Simulation summary

TiSi (Pnma), Co-on-Ti substitution / PBEsol + defect scattering theory (remark: not checked against measurements; only the initial slope, as a whole at.% may add far less; it's magnetic in only some functionals) / average residual resistivity per at.% over crystal directions, dilute limit 188 μΩ cm per at.%